Q: What does GGA-PBEsol give for a neutral arsenic-on-phosphorus antisite in Al₃PAsSb (P3m1) (24-atom cell, from the pure elements)?
A: The formation energy E_f is 0.15 eV.

Task: estimate the TPSS result for the neutral selenium vacancy (site 2 of 3) in ordered PtS₀.₅Se₁.₅ (P3m1) (24-atom cell, from the pure elements) (remark: doubtful: it includes the strain energy of another functional's geometry).
Answer: formation energy E_f 1.63 eV

Task: estimate the DFT-LDA result for neutral interstitial copper in WMoS₂Se₂ (P3m1) (24-atom cell, from the pure elements) (remark: doubtful: it includes the strain energy of another functional's geometry).
Answer: formation energy E_f 0.89 eV

Q: What does GGA-PBEsol give for a neutral native arsenic interstitial in InAlPAs (R3m) (under -1.5% of biaxial strain in the (0001) plane (on the ordered crystal's own axes), 28-atom cell, from the pure elements)?
A: The formation energy E_f is 2.56 eV.

Task: estimate the r²SCAN result for a neutral copper-on-aluminum antisite (next to 8 Al and 4 W) in WMoCuAl₅ (P4/mmm) (32-atom cell, from the pure elements) (remark: doubtful: it includes the strain energy of another functional's geometry).
Answer: formation energy E_f 1.01 eV

Q: What does PET-MAD-S 1.6 (machine-learned potential) give for the neutral arsenic vacancy in lautite (CuAsS) (24-atom cell, from the pure elements)?
A: The formation energy E_f is 1.53 eV.

Task: estimate the LAK result for a neutral S vacancy in SrMg2CS (P3m1) (30-atom cell, from the pure elements) (remark: doubtful: it includes the strain energy of another functional's geometry).
Answer: formation energy E_f 4.59 eV

Q: What does r²SCAN give for a neutral Ge vacancy (site 12 of 13) in Ge13Si3 (Cm) (32-atom cell, Ge-rich) (remark: doubtful: it includes the strain energy of another functional's geometry)?
A: The formation energy E_f is 2.93 eV.

Q: What does GGA-PBEsol give for the neutral selenium vacancy in ordered ZnS₀.₇₅Se₀.₂₅ (P3m1) (32-atom cell, from the pure elements)?
A: The formation energy E_f is 3.30 eV.

Q: What does SCAN give for neutral interstitial oxygen in α-CsCl (Pm3̄m) (32-atom cell, Cs-rich) (remark: doubtful: it includes the strain energy of another functional's geometry)?
A: The formation energy E_f is 1.25 eV.

Q: What does PET-OMAD-S (machine-learned potential) give for a neutral phosphorus-on-antimony antisite in Al₆P₃Sb₂As (C2) (36-atom cell, from the pure elements)?
A: The formation energy E_f is -1.02 eV.

Task: estimate the PBE+D3(BJ) result for a neutral indium-on-tellurium antisite (next to 3 Ga) in ordered In₀.₅Ga₀.₅Te (P6̄m2) (32-atom cell, from the pure elements) (remark: doubtful).
Answer: formation energy E_f 1.83 eV

Task: estimate the GGA-PBE result for the neutral indium vacancy (next to 3 As and 1 P) in In₃Ga₂PAs₄ (Cm) (30-atom cell, from the pure elements).
Answer: formation energy E_f 3.00 eV

Q: What does GGA-PBE give for a neutral Ge-on-Si antisite (site 1 of 2) in Si3GeO8 (Cmmm) (24-atom cell, from the pure elements)?
A: The formation energy E_f is 3.24 eV.

Q: What does PBE+D3(BJ) give for the neutral selenium vacancy in 2H beta-GaSe (32-atom cell, Se-rich)?
A: The formation energy E_f is 2.90 eV.

Q: What does GGA-PBE give for a neutral K interstitial in K4Br3Cl (Im-3m) (32-atom cell, from the pure elements) (remark: doubtful: it includes the strain energy of another functional's geometry)?
A: The formation energy E_f is 3.40 eV.

Q: What does vdW-DF-cx give for a neutral native oxygen interstitial in TiSi₃O₈ (P2/m) (48-atom cell, from the pure elements) (remark: doubtful: it includes the strain energy of another functional's geometry)?
A: The formation energy E_f is 2.64 eV.

Task: estimate the MACE-MPA-0 (machine-learned potential) result for the neutral sulfur vacancy (3-fold site) in La₄MgOS₆ (P6₃mc) (24-atom cell, from the pure elements).
Answer: formation energy E_f 3.68 eV

Q: What does DFT-LDA give for a neutral sulfur-on-tin antisite in ZrSnS₃Se (P3m1) (24-atom cell, from the pure elements) (remark: doubtful: it includes the strain energy of another functional's geometry)?
A: The formation energy E_f is 2.72 eV.

Q: What does GGA-PBE give for a neutral silicon-on-carbon antisite in Si₂CGe (P6₃mc) (32-atom cell, from the pure elements) (remark: doubtful: it includes the strain energy of another functional's geometry)?
A: The formation energy E_f is 0.00 eV.

Task: estimate the PBE+rVV10L result for the neutral oxygen vacancy (site 2 of 9) in rhombohedral Ca₃SiO₅ (R3m) (27-atom cell, from the pure elements) (remark: doubtful: it includes the strain energy of another functional's geometry).
Answer: formation energy E_f 5.75 eV

Task: estimate the PET-MAD-S 1.6 (machine-learned potential) result for the neutral copper vacancy (5-fold site) in SrCu₂Sb₂ (P4/nmm) (30-atom cell, from the pure elements).
Answer: formation energy E_f -0.01 eV

Q: What does PET-OMat-S+D3(BJ) (machine-learned potential) give for a neutral Zr interstitial in Hf3ZrO8 (P-4m2) (48-atom cell, from the pure elements)?
A: The formation energy E_f is 3.46 eV.

Task: estimate the PBEsol+D3(BJ) result for the neutral magnesium vacancy (site 2 of 3) in Mg₅ZnO₆ (C2/m) (36-atom cell, from the pure elements) (remark: doubtful: it includes the strain energy of another functional's geometry).
Answer: formation energy E_f 8.65 eV